Computed values

monoclinic HfO2, complex formed by Ca substituting for Hf and In substituting for Hf (Ca_Hf–In_Hf) | r2SCAN (remark: the host may rearrange around Ca_Hf–In_Hf(0); the host may rearrange around Ca_Hf(0)) | binding energy for (Ca_Hf–In_Hf)^{×} formed from Ca_Hf^{×} + In_Hf^{×} (energy cost of separating the pair) 0.73 eV